{"formula": "Co6GeMn5", "sg": "No. 71", "xc": "PET-OMat-S (machine-learned potential)", "formation energy [eV per atom]": -0.1}
{"formula": "Ca3PbH2", "sg": "Cmcm", "xc": "SevenNet-l3i5 (machine-learned potential)", "formation energy [eV per atom]": -0.6}
{"formula": "Sc3Au2Zn2Ge2", "sg": "Cm", "xc": "SevenNet-0 (machine-learned potential)", "formation energy [eV per atom]": -0.7}
{"formula": "Fe3Ta4", "sg": "No. 191", "xc": "HSE06", "remark": "doubtful: it includes the strain energy of another functional's geometry", "formation energy [eV per atom]": 0.0}
{"formula": "GeSi4Sn", "sg": "No. 8", "xc": "RPA@r²SCAN", "formation energy [eV per atom]": 0.1}
{"formula": "Mg3S4SeSn2", "sg": "No. 160", "xc": "WC", "remark": "doubtful: it includes the strain energy of another functional's geometry", "formation energy [eV per atom]": -0.9}
{"formula": "Bi4S3Sc4Se8Te", "sg": "No. 6", "xc": "PET-MAD-S 1.6+D3(BJ) (machine-learned potential)", "formation energy [eV per atom]": -1.2}
{"formula": "HoSb2O4Cl", "sg": "P4/mmm", "xc": "PBEsol", "formation energy [eV per atom]": -2.0}
{"formula": "FeSbTa", "sg": "No. 186", "xc": "LDA", "remark": "doubtful: it includes the strain energy of another functional's geometry", "formation energy [eV per atom]": -0.2}
{"formula": "Ag2CuIn2", "sg": "No. 139", "xc": "LAK", "remark": "doubtful: it includes the strain energy of another functional's geometry", "formation energy [eV per atom]": 0.1}
{"formula": "molybdenum tetraboride", "sg": "No. 71", "xc": "HSE06", "formation energy [eV per atom]": -0.2}
{"formula": "NbWMoSe6", "sg": "Cm", "xc": "optPBE-vdW", "remark": "doubtful: it includes the strain energy of another functional's geometry", "formation energy [eV per atom]": -0.7}